Simulation summary

According to r2SCAN, a Zn atom (bonded to 4 O; to 5 O without the defect; 3.60 Å from the defect) at interstitial H (charge -1; as a hydroxyl; nearest metals Ga at 2.3 Å, Ga at 2.4 Å, In at 2.7 Å, In at 2.8 Å and In at 3.0 Å) in In-Ga-Zn oxide (amorphous, 2:3:1 metal atomic ratio) (remark: such values missed their lab check; a learned potential made the glass; metals trap two of the electrons, and in HSE06 such forms are almost never as stable as charge +1; includes a lasting rearrangement of the glass) has an electric quadrupole interaction constant C_Q(⁶⁷Zn) of 18.2 MHz and an electric-field-gradient (EFG) asymmetry η of 0.07.
At the r²SCAN+rVV10//rev-vdW-DF2 level, the surface reaction TaBr<sub>5</sub>* + Si* ⟶ TaBr<sub>4</sub>* + SiBr* over Si-terminated TaSi<sub>2</sub>(10-12) with 11.8 nm⁻² of preadsorbed Si (periodic surface cell of 1.53 square nanometres) (remark: the same calculation in rev-vdW-DF2 missed its lab check on clean surfaces' barriers; the surface itself rearranges) shows an E<sub>act</sub> vs. separately adsorbed reactants of 0.83 eV.
According to PBEsol, a 4-atom Mg cluster on α-cristobalite SiO2(101) with 4.9 F per nm² (unreacted with the surface) (remark: the same calculation in r2SCAN+rVV10 missed its lab check; the flat form may be barely stable, or a saddle; the flat form isn't level) has a total energy difference, heaped or upright configuration minus flat-lying configuration of -0.82 eV.
At the B3LYP-D4/C-PCM level, the third transition state in the aqueous cleavage of the Si-N bond of Si(NHSiH3)2(NH2)-NHSiH3 (a cluster model of silicon nitride) by HF with H3PO4 (3 further explicit waters, etchant at 1 mol/L, its parts already together, associative path; at this point: Si-N breaks) shows a silicon–nitrogen separation along the bond to the leaving group of 2.607 angstrom and an imaginary-mode frequency ν<sub>i</sub> (magnitude) of 94 1/cm.
According to HSE06, Cr on Ga's site in Ga3AlP4 in P-43m (an ordered alloy) (remark: this method missed its lab check on levels) has a free-to-bound emission linewidth at room temperature (electron capture in charge state 0) of 0.26 eV.
According to r2SCAN, S-doped GaP (F-43m, 7.7×10²⁰ cm⁻³, 3.12% of P sites substituted) (periodically repeated neutral dopants, lattice constants fixed at the undoped r2SCAN values, no SOC) (remark: the same calculation in HSE06 missed its lab check) has a calculated doping-induced change in the separation of the host-like conduction and valence band edges of 0.005 eV.
At the r²SCAN+rVV10 level, the band of the antisymmetric N-H stretch of weakly hydrogen-bonded NH2 bonded to Si (mixed with the symmetric N-H stretch of hydrogen-bonded NH2 bonded to Si; one mode per cell) at the reacting site before the step N-H* + SiMe3(NMe2) → N-SiMe3* + HNMe2 on a-Si<sub>3</sub>N<sub>4</sub> surface (4.3 NH<sub>2</sub> nm⁻², 4.3 NH nm⁻²) (slab model with a cell area of 1.2 nm²) (remark: such values missed their lab check in r2SCAN+rVV10; one small patch, and a learned potential made the glass) shows a harmonic wavenumber of 3517 1/cm.
According to r²SCAN+rVV10, an O vacancy near the interface of Al2SiO5 on GaN(0001) (0.8 Å into the amorphous Al2SiO5 from interface 1, the Ga face, (0001), of GaN against Al2SiO5, total charge 0, reaction: the O vacancy + H2 → 2 H on its cations) (remark: one path at one site in one model; the reactants have a lower arrangement; not checked against measurements) has an E<sub>IS</sub> relative to neutral site + H<sub>2</sub>(g) of 0.82 eV.
At the binary-encounter-Bethe (BEB) theory on Hartree-Fock orbitals with an ωB97M-V threshold level, gaseous InH2(NH3) (name: amminedihydridoindium) (remark: this method missed its lab check) shows a peak value of the total electron ionisation cross-section Q<sub>ion</sub> of 8.52 Å².
At the LC-ωPBE-D3(BJ)/SMD//B3LYP-D4 level, the aqueous cleavage of the Si-O bond of Si(OH)3-OPO(OH)2 (a cluster model of phosphosilicate glass) by HF with HCl (with 3 extra water molecules treated explicitly, 1 mol L⁻¹ preassembled etchant, via an associative pathway) (remark: this method missed its lab check) shows an activation free energy at 25 °C (largest rise from the reactants or any earlier minimum) of 44.7 kJ mol⁻¹ and a common logarithm of the transition-state theory (TST) rate per bond per second with 1 molar pre-associated etchant at 25 °C of 5.0.
At the r²SCAN+rVV10 level, trifluoroacetylacetone (enol) adsorbed on bare monoclinic HfO2(-111) (molecular adsorption, coverage 0.76 nm⁻²) (remark: at best metastable, as a reacted form is lower in r2SCAN+rVV10) shows an adsorption-induced deformation energy of the surface of 1.77 eV, a ΔE<sub>def</sub> of the adsorbate of 3.53 eV, an E<sub>int</sub> between the deformed adsorbate and surface of -7.58 eV and a ΔE<sub>c</sub>,nl on adsorption (nonlocal dispersion term) of -0.61 eV.
According to PBEsol on HSE06 geometries, an O vacancy with added H (charge +1; 0.4 Å into the orthorhombic Hf0.5Zr0.5O2 from the interface; nearest its centre are H at 0.0 Å, Hf at 2.0 Å and Zr at 2.0 Å) in a stack of amorphous SiO<sub>2</sub> with an orthorhombic Hf<sub>0.5</sub>Zr<sub>0.5</sub>O<sub>2</sub>(100) overlayer (remark: atoms' shifts narrowly missed their lab check; one small model of the interface; the alloy is an ordered stand-in; includes a wider rearrangement of the stack) has a defect-induced initial-state O 1s binding-energy shift for one atom 3.6 Å from the defect center (lower-valued of 2 site types at that distance) of 0.02 eV, a defect-induced initial-state O 1s binding-energy shift for one atom 3.6 Å from the defect center (higher-valued of 2 site types at that distance) of 0.16 eV and a defect-induced Si 2p BE shift in the initial-state approximation (one atom, 3.6 Å from the defect center) of 0.24 eV.
At the r2SCAN level, O_C at the extrinsic Frank partial in carbon (C) in Fd-3m, cubic (Burgers vector 1/3⟨111⟩, line along ⟨110⟩, fault plane (111), core structure: 5/7 ring, with every atom fourfold, one defect per 10.1 Å of line) shows a d<sub>NN</sub>(O) at the dislocation core, q = 0 of 1.38 angstrom, a q_Löwdin(O) at the dislocation core, defect charge q = 0 of -0.28 e, a separation between the most favourable binding site and the centre of the dislocation core in charge state 0 of 1.9 angstrom and an excess Voronoi volume of its most stable site in the clean dislocation core, for charge state 0 of 11.5 %.
According to r²SCAN+rVV10, the etch step CF3I(g) → CF3 (on 1 O and 2 Sr) + I (on 2 Sr), with the surface's Ti-O, Sr-O and Sr-O parted (CF3I breaking its C-I bond) on SrTiO<sub>3</sub>(001) (tetragonal phase, SrO termination, no adsorbates) (in-plane supercell area: 1.21 nm2) has a zero-point energy contribution to the activation energy from the adsorbed state of -0.04 eV, a zero-point energy correction to the transition-state energy, relative to the separated reactants of -0.04 eV, a ΔZPE_ads (before reaction) of 0 eV and a change in zero-point energy from the separated reactants to the product of 0.06 eV.
According to RPBE, Mg solute at the (20-21)[1-210] symmetrical tilt grain boundary in hcp Ru (one impurity atom per 0.72 nm²) (remark: only its sign in r2SCAN was checked against measurements) has a solute-induced change in the work of separation per solute atom in the Rice-Wang model, lowest-energy site on either fracture surface (negative = embrittling) of -0.83 eV.
According to HSE06, Fe on Ga's site with added H near the interface of Si3N4 on the polar faces of GaN (3.2 Å into the GaN from its (0001) gallium-face interface with Si<sub>3</sub>N<sub>4</sub> (interface 1)) (remark: one site in one model; shallow levels aren't counted; its depth differs with its charge) has an energetically favoured charge state with E<sub>F</sub> at the top of the GaN valence band of 1 e and a stable charge state at the CBM of GaN of 0.00 e.
According to RPBE//rev-vdW-DF2, the reaction OH* → H* + O* on Ru/Si-terminated CsCl-type RuSi(110) precovered with 13.4 O per nm² (periodic surface cell of 0.97 square nanometres) (remark: the layer has a lower arrangement that the search missed; the barrier may be too high, as the path starts above the reactants' lowest state; the surface itself rearranges; counts from the reactant's rearranged layer; the top may be too high, as its layer is in a higher form than the reactant's; may include a further rebuilding of the surface) has a change in apparent activation energy relative to the clean surface, both measured from the gas phase of 0.23 eV.
At the HSE06 (partly with r²SCAN force constants) + T-matrix and Boltzmann transport level, Cl on C's site in 3C-SiC in F-43m (charge +2, 1 unpaired electron, no free-carrier scattering) (remark: the same calculation in r2SCAN missed its lab check on dopants that give free carriers; the defect's scattering is probably a little low; leaves out scattering by the defect's spin or reorientation; may not be converged in the phonon mesh; from a small supercell, whose images affect the defect strongly) shows a κ<sub>ph</sub> (T = 300 K, n<sub>def</sub> = 1 × 10¹⁷ cm⁻³) of 539 W/mK, a lattice thermal conductivity at room temperature for a defect concentration of 1 × 10¹⁸ cm⁻³ of 524 W/mK, a κ<sub>L</sub> at room temperature with 1 × 10¹⁹ defects/cm³ of 432 W/mK, a κ<sub>L</sub> at room temperature with 1 × 10²⁰ defects/cm³ of 252 W/mK and a lattice thermal conductivity at room temperature for a defect concentration of 1 × 10²¹ cm⁻³ of 117 W/mK.
According to DD-PBE0 on r²SCAN geometries, an extra Ni atom in amorphous As2Se3 (charge 0, mean over cells' lowest sites) (remark: not checked against measurements; a learned potential made the glass; the guest binds to a flaw of the glass in some cells) has a solution energy relative to an isolated Ni atom of -4.34 eV.
At the r2SCAN level, an In atom (bonded to 5 O; 3.58 Å from the defect) at two interstitial H from a split H2 (charge 0; as one H on metal and a hydroxyl; the metals nearest to either H are Zn at 1.7 Å, Zn at 1.8 Å, In at 2.7 Å, Zn at 2.7 Å and Zn at 2.7 Å) in amorphous In-Ga-Zn oxide (In:Ga:Zn = 5:1:6) (remark: such values missed their lab check, which had only other elements; a learned potential made the glass) shows a QCC C_Q for In-115 of -125 MHz and an electric-field-gradient (EFG) asymmetry η of 0.49.
According to RPBE, hcp Hf (11-26)[1-100] symmetric tilt grain boundary (remark: the same calculation in r2SCAN missed its lab check; a lower structure may exist) has a σ<sub>GB</sub> (grain boundary energy) of 0.796 J/m².
At the PBEsol level, Ti diffusion along the Σ17 (530)[001] symmetric tilt grain boundary in bcc Mo (remark: the same calculation in r2SCAN missed its lab check; may depend on the cell's width) shows an E<sub>m</sub>(Ti_i) along [3-50], interstitial or interstitialcy of 1.83 eV.
At the HSE06 level, interstitial O in wurtzite AlN in P63mc (net spin 1 μB at charge -1 and 0 μB at charge -2, in a metastable form at charge -1) (remark: one charge is never the lowest (negative U)) shows a configuration coordinate displacement ΔQ for the -1/-2 transition of 2.40 amu^½ Å and a maximum ionic displacement between the -1 and -2 charge states of 0.34 angstrom.
According to rev-vdW-DF2, an ordered monolayer of the phosphonic acid C12H24F3O3P (R-PO(OH)2 → RPO3H* + ½ H2, R = 12,12,12-trifluorododecyl) on uncoated TiN(100) substrate (coverage 3.74 molecules nm⁻², 1 per surface cell) has a tail gauche bond count of 0 per cell, an average number of bonds between adsorbate and surface, N<sub>b</sub> of 2 per molecule and a mean bond length between adsorbate O and surface Ti of 2.07 angstrom.
At the r²SCAN on HSE06 geometries level, the complex formed by an O-site vacancy and an Y-site vacancy (V<sub>O</sub>–V<sub>Y</sub>) in C-type yttria (charge 0, spin 1/2, on the Y site with 6 O at a mean 2.28 Å, about C1 symmetry, nucleus: O with 3 Y at 2.14 to 2.19 Å, 3.27 Å from the atom with the most spin) (remark: this charge is never the stable one; in a test radical the isotropic part was over 25% off the all-electron value) shows an a<sub>iso</sub>(¹⁷O) of -5.03 MHz and an electron–nuclear dipolar coupling constant T for ¹⁷O (A∥ = A<sub>iso</sub> + 2T) of -5.37 MHz.
According to rev-vdW-DF2, the reaction Ir(CH2CHCHCH2)(Cp)* → Ir(CH2CHCHCH2)* + (Cp)* on Ir(211) precovered with 7.7 O per nm² (periodic surface cell of 1.82 square nanometres) (remark: this method missed its lab check on clean surfaces' barriers; the barrier may be too high, as the path starts above the reactants' lowest state; DFT didn't follow the whole path) has a reaction barrier measured from the adsorbed reactant of 1.82 eV and an E<sub>TS</sub> relative to the gas-phase reactant of -0.51 eV.
According to r²SCAN+rVV10, a single Ge atom adsorbed on Al(100) has an adatom–surface-atom exchange energy of 0.837 eV.
At the harmonic transition-state theory on RPBE//rev-vdW-DF2 level, breakdown of CC(O)O already adsorbed on rhodium (100) into CO<sub>2</sub>* and adsorbed C shows a log10 of the forward rate constant in s⁻¹ at 200 °C of 10.2, a log10 of the forward rate constant in s⁻¹ at 300 °C of 10.9, a log10 of the forward rate constant in s⁻¹ at 400 °C of 11.3 and a log10 of the site-normalized backward rate constant in s⁻¹ at unit coverages, 300 °C of 6.3.
According to HSE06, substitutional Ta on the Ti site (Ta<sub>Ti</sub>) in rhombohedral BTO in R3m, rhombohedral (remark: this method missed its lab check on levels) has a ZPL (h⁺ capture at q = 0) of 3.43 eV, a structural relaxation energy after a defect of charge 0 captures a hole of 0.87 eV, an average vibrational quantum for hole capture by a center of charge 0 of 77 meV, a lower-bound estimate of the Huang–Rhys parameter S for hole trapping in charge state 0 of 11.3, a classical hole capture barrier from the configuration coordinate diagram (initial charge 0) of 1.88 eV and a free-to-bound emission peak (radiative hole capture, initial q = 0) of 2.56 eV.
At the HSE06 ΔSCF on r²SCAN+rVV10 geometries level, a C atom (bonded to 2 H, C and Si) of intact adsorbed Si(nPr)Cl3 on hydroxylated anatase TiO2(001), with 4.7 terminal OH per nm² (coverage 0.78 per nm²) (remark: not checked against measurements; the real surface's full reconstruction is left out) shows a core-level C 1s binding-energy shift (relative to C bonded to 2 H, C and Si in gaseous Si(nPr)Cl3) of -1.08 eV.
At the PBEsol level, a foreign In atom on the (110) crystal face of tungsten (W) in Im-3m, cubic (surface: vicinal (5 4 -1), unreconstructed, step direction: [1-11], terrace width: 11.6 Å, line density: 1 In per 8.2 Å of step, site: terrace center, top layer, substituting W) shows a Δz above the unrelaxed top layer of the terrace of 0.65 angstrom and a minimum In-W distance of 2.87 angstrom.
At the PBEsol on HSE06 geometries level, Li on Ga's site next to Ti on Ga's site in β-Ga2O3 in C2/m (charge +1, spin 1, on the Ga site with 4 O at a mean 1.84 Å and the Ga site with 6 O at a mean 2.00 Å, about C1 symmetry, nucleus: Ga with 4 O at 1.82 to 1.89 Å, 1.89 Å from the atom with the most spin) (remark: the isotropic part lacks core polarization) shows a Fermi contact term for ⁶⁹Ga of -35.7 MHz and a dipolar hyperfine coupling T(⁶⁹Ga) (A∥ = A<sub>iso</sub> + 2T) of 0.71 MHz.